| formula | space group | case | theory | remark | result |
|---|---|---|---|---|---|
| gold (Au) | Fm-3m, cubic | exchange of a solute Mo atom with a neighboring Au vacancy, jump vector (0, 0.5, 0.5) in fractional coordinates, jump length 2.92 Å | GGA-PBEsol | not checked against measurements; sensitive to the k-points; not relaxed in its magnetic state; may depend on the cell's size | migration barrier 1.27 eV |
| diplatinum silicide (Pt2Si) | I4/mmm, tetragonal | vacancy-mediated Si self-diffusion jump, jump vector (-1, 0, 0) in fractional coordinates, jump length 3.95 Å | GGA-PBEsol | not checked against measurements; the jump passes through an intermediate minimum | migration barrier 3.07 eV |
| lutetium monosilicide (LuSi) | Cmcm, orthorhombic | vacancy-mediated Lu self-diffusion jump, jump vector (-0.5, 0.22, -0.5) in fractional coordinates, jump length 3.58 Å | RPBE | not checked against measurements | migration barrier 2.10 eV |
| Al6Re | Cmcm, orthorhombic | vacancy-mediated Al self-diffusion jump, hop between symmetry-related 8f Al sites 2.69 Å apart, Δr = (0, 0, 0.3) in direct coordinates | r²SCAN | not checked against measurements | migration barrier 0.50 eV |
| tungsten disilicide (WSi2) | I4/mmm, tetragonal | vacancy-mediated Si self-diffusion jump, jump vector (-0.5, -0.5, -0.17) in fractional coordinates, jump length 2.63 Å | GGA-PBEsol | not checked against measurements | migration barrier 0.67 eV |
| ruthenium (Ru) | P6_3/mmc, hexagonal | exchange of a solute Zr atom with a neighboring Ru vacancy, jump vector (1, 1, 0) in fractional coordinates, jump length 2.7 Å | GGA-PBEsol | not checked against measurements | migration barrier 0.90 eV |
| TiSi2 | Cmcm | jump of one host Si atom into a neighboring Si vacancy, 2.51 Å jump with fractional vector 0.5, 0, 0.5, from the 4c Si site whose nearest neighbor is Si at 2.51 Å to an equivalent one | GGA-PBEsol | not checked against measurements | migration barrier 0.51 eV |
| aluminum (Al) | Fm-3m, cubic | exchange of a solute Ta atom with a neighboring Al vacancy, jump vector (0, 0.5, 0.5) in fractional coordinates, jump length 2.83 Å | GGA-PBEsol | not checked against measurements | migration barrier 1.73 eV |
| AlHf | Cmcm, orthorhombic | vacancy-mediated Hf self-diffusion jump, jump vector (0, -0.33, 0.5) in fractional coordinates, jump length 4.12 Å | r²SCAN | not checked against measurements | migration barrier 4.47 eV |
| Al3Ni5 | Cmmm, orthorhombic | vacancy-mediated Ni self-diffusion jump, Ni(4e) → Ni(4h) jump, distance 2.64 Å, vector (0.03, -0.25, 0.5) in fractional coordinates, cell with a < b | r²SCAN | not checked against measurements | migration barrier 2.07 eV; backward hop barrier 1.92 eV |
| CoSi | P213 | jump of one host Co atom into a neighboring Co vacancy, 2.7 Å jump with fractional vector 0.21, -0.29, 0.5 | RPBE | not checked against measurements | migration barrier 3.00 eV |
| tungsten (W) | Im-3m, cubic | exchange of a solute Ru atom with a neighboring W vacancy, jump vector (0.5, 0.5, 0.5) in fractional coordinates, jump length 2.74 Å | r²SCAN | not checked against measurements | migration barrier 1.41 eV |
| Nb | Im-3m | jump of one solute Mn atom into a neighboring Nb vacancy, 2.86 Å jump with fractional vector 0.5, 0.5, 0.5 | RPBE | not checked against measurements | migration barrier 0.81 eV |
| tantalum (Ta) | Im-3m, cubic | exchange of a solute Cr atom with a neighboring Ta vacancy, jump vector (0.5, 0.5, 0.5) in fractional coordinates, jump length 2.86 Å | RPBE | not checked against measurements | migration barrier 0.71 eV |
| iridium (Ir) | Fm-3m, cubic | exchange of a solute Ti atom with a neighboring Ir vacancy, jump vector (0, 0.5, 0.5) in fractional coordinates, jump length 2.72 Å | RPBE | not checked against measurements | migration barrier 1.47 eV |
| PtSi | Pnma | jump of one host Si atom into a neighboring Si vacancy, 3.61 Å jump with fractional vector 0, -1, 0 | r²SCAN | not checked against measurements; the crystal distorts easily, so it may depend on the cell | migration barrier 1.31 eV |
| Mo | Im-3m | jump of one solute Pt atom into a neighboring Mo vacancy, 2.73 Å jump with fractional vector 0.5, 0.5, 0.5 | r²SCAN | not checked against measurements | migration barrier 0.95 eV |
| Cu2Al3 | P-3m1 | jump of one host Al atom into a neighboring Al vacancy, 2.94 Å jump with fractional vector 0.33, 0.67, 0.35, from the 1a Al site to the 2d Al site | GGA-PBEsol | not checked against measurements | migration barrier 0.43 eV; backward hop barrier 0.63 eV |
| pentatitanium trisilicide (Ti5Si3) | P6_3/mcm, hexagonal | vacancy-mediated Si self-diffusion jump, jump vector (-0.22, 0, 0.5) in fractional coordinates, jump length 3.02 Å | GGA-PBEsol | not checked against measurements; not relaxed in its magnetic state | migration barrier 2.19 eV |
| Al3Y | P63/mmc | jump of one host Y atom into a neighboring Y vacancy, 4.29 Å jump with fractional vector 0.33, 0.67, 0.5 | r²SCAN | not checked against measurements; may depend on the cell's size | migration barrier 4.59 eV |
| Al3Zr4 | P6/mmm, hexagonal | vacancy-mediated Al self-diffusion jump, jump vector (0.5, 0.5, 0) in fractional coordinates, jump length 2.72 Å | RPBE | not checked against measurements | migration barrier 1.03 eV |
| silver (Ag) | Fm-3m, cubic | exchange of a solute Al atom with a neighboring Ag vacancy, jump vector (0, 0.5, 0.5) in fractional coordinates, jump length 2.9 Å | RPBE | not checked against measurements | migration barrier 0.42 eV |
| palladium monosilicide (PdSi) | Pnma, orthorhombic | vacancy-mediated Si self-diffusion jump, jump vector (-0.35, -0.5, -0.14) in fractional coordinates, jump length 2.76 Å | RPBE | not checked against measurements | migration barrier 0.83 eV |
| molybdenum disilicide (MoSi2) | I4/mmm, tetragonal | vacancy-mediated Mo self-diffusion jump, jump vector (0, -1, 0) in fractional coordinates, jump length 3.2 Å | GGA-PBEsol | not checked against measurements | migration barrier 6.33 eV |
| AlAu | P2_1/m, monoclinic | vacancy-mediated Au self-diffusion jump, Au(2e, NN Al at 2.61 Å) → Au(2e, NN Al at 2.59 Å), 3.1 Å hop, fractional displacement (-0.12, 0, -0.48), cell angle β = 92° | r²SCAN | not checked against measurements | migration barrier 1.30 eV; backward hop barrier 1.19 eV |
| titanium trialuminide (Al3Ti) | I4/mmm, tetragonal | vacancy-mediated Al self-diffusion jump, diffusion step of 2.71 Å between crystallographically equivalent Al sites, Wyckoff position 4d, displacement -0.5, -0.5, 0 in lattice coordinates, Strukturbericht D0_22 | GGA-PBEsol | not checked against measurements | migration barrier 0.51 eV |
| Rh | Fm-3m | jump of one solute Ir atom into a neighboring Rh vacancy, 2.69 Å jump with fractional vector 0, 0.5, 0.5 | r²SCAN | not checked against measurements | migration barrier 2.28 eV |
| ZrSi2 | Cmcm | jump of one host Si atom into a neighboring Si vacancy, 2.6 Å jump with fractional vector -0.5, 0, -0.5, from the 4c Si site whose nearest neighbor is Si at 2.60 Å to an equivalent one | RPBE | not checked against measurements | migration barrier 0.76 eV |
| NbSi2 | P6222 | jump of one host Si atom into a neighboring Si vacancy, 2.84 Å jump with fractional vector 0.32, -0.37, 0 | GGA-PBEsol | not checked against measurements | migration barrier 0.54 eV |
| Al2Ti | Cmmm, orthorhombic | vacancy-mediated Al self-diffusion jump, Al(2b) → Al(4j) jump, 2.88 Å, fractional vector (0, -0.17, 0.5), a < b | RPBE | not checked against measurements | migration barrier 0.99 eV; backward hop barrier 1.52 eV |
| AlSc | Pm-3m, cubic | vacancy-mediated Sc self-diffusion jump, jump vector (1, 0, 0) in fractional coordinates, jump length 3.37 Å | GGA-PBEsol | not checked against measurements; may depend on the cell's size; the crystal distorts easily, so it may depend on the cell | migration barrier 1.58 eV |
| copper (Cu) | Fm-3m, cubic | exchange of a solute Si atom with a neighboring Cu vacancy, jump vector (0, 0.5, 0.5) in fractional coordinates, jump length 2.53 Å | RPBE | not checked against measurements | migration barrier 0.62 eV |